H at the Σ9 (114)[1-10] symmetric tilt grain boundary in fcc Rh, most stable site, one solute atom per 1.23 nm² | r2SCAN meta-GGA | nearest Rh neighbor distance of the H solute 1.82 Å | Bader charge of the hydrogen solute -0.12 e | V_Voronoi of the H solute 8.0 Å³